Computed values

crystal & system & method & remark & kinetic energy of the slab (at 610.3 fs) [eV] \\
\hline
bare Si(100)-p(2×2) surface with asymmetric dimers & one impact of a neutral 25 eV Kr atom, incident along the normal, aimed at a point 0.1 Å from the highest Si atom, on a line that passes 0.10 Å from Si at the top and 1.82 Å from Si 1.4 Å below the top, slab at 0 K, depths below the host's highest atom, negative above it & r²SCAN molecular dynamics & one trajectory, not a mean & 5.07 \\